Sr₂GeO₄ [P2₁/c, No. 14], (011)-oriented surface, terminated by O over O, O and Ge; DFT (r2SCAN); surface relaxation Δz of the outer O atoms (relative to the slab center, outward positive) -0.18 angstrom
alpha-Ge₃N₄, (0001)-oriented surface, terminated by 3 N over Ge₃N, from the bulk band edges; hybrid DFT (HSE06); ionization potential (IP) 7.61 eV
ternary skutterudite Rh₂Ge₃Se₃ [R-3, No. 148], missing germanium atom (v_Ge), site (0.01, 0.17, 0.84), multiplicity 18, Wyckoff letter f; r2SCAN with HSE06 band edges (remark: further charges may be stable); zero-phonon line for electron capture in charge state -1 0.65 eV; Franck-Condon shift d_FC for capture of an electron by a center of charge -1 0.11 eV; mean phonon energy E_ph for capture of an electron by the -1 charge state 22 meV; lower-bound estimate of the Huang–Rhys parameter S for electron trapping in charge state -1 4.8; classical barrier for nonradiative electron capture in the -1 charge state 0.69 eV; luminescence band maximum for radiative capture of an electron by the defect with charge -1 0.54 eV
IrSr₂N₂ [I4/mmm, No. 139], (101)-oriented surface, terminated by Sr over N; DFT (r2SCAN); E_vac − E_F 1.86 eV
B-Ta₂O₅, erbium dopant on a tantalum site (Er_Ta), at the allowed chemical potentials that minimize its formation energy; r2SCAN with HSE06 band edges (remark: further charges may be stable); ΔH_f (E_F = E_VBM + E_g/2) 1.90 eV
β-Ga₂O₃ [C2/m, No. 12], complex formed by a lithium dopant on a gallium site and a tin dopant on a gallium site (Li_Ga–Sn_Ga); PBE0; E_bind (positive = bound) for Li_Ga• + Sn_Ga• → (Li_Ga-Sn_Ga)•• -0.06 eV; E_bind (positive = bound) for Li_Ga× + Sn_Ga• → (Li_Ga-Sn_Ga)• 0.20 eV; E_bind (positive = bound) for Li_Ga′ + Sn_Ga• → (Li_Ga-Sn_Ga)× 0.55 eV; E_bind (positive = bound) for Li_Ga′′ + Sn_Ga• → (Li_Ga-Sn_Ga)′ 0.98 eV
CaSeO₄ [Cmce, No. 64], (010)-oriented surface, terminated by O over CaSeO₂, from the bulk band edges; DFT (r2SCAN); electron affinity χ 3.72 eV
Bi₂TbO₄Br [P4/mmm, No. 123], selenium dopant on a bromine site (Se_Br); r2SCAN with HSE06 band edges (remark: further charges may be stable); spectral width of the emission at T = 300 K (e⁻ capture, initial q = 0) 0.37 eV
α-NaFeO2 [R-3m], (10-11) surface, ending in half a plane of Na over O, from the bulk band edges; r2SCAN+U; ionization potential (IP) 4.29 eV
weberite-type TaY₃O₇ [C222₁, No. 20], antisite tantalum on the yttrium sublattice (Ta_Y), 8c position, (x, y, z) = (0.23, 0.27, 0.26); r2SCAN with HSE06 band edges (remark: further charges may be stable); full width at half maximum of the emission band at 300 K for hole capture at charge 0 0.65 eV
Ba2TiO4 [P21/c], Ti vacancy; r2SCAN with HSE06 band edges (remark: further charges may be stable); spectral width of the emission at T = 300 K (e⁻ capture, initial q = -3) 0.57 eV
Ni0.083Ca0.917Nb2O6 [Pbcn], random alloy; hybrid DFT (HSE06); computed band gap 5.02 eV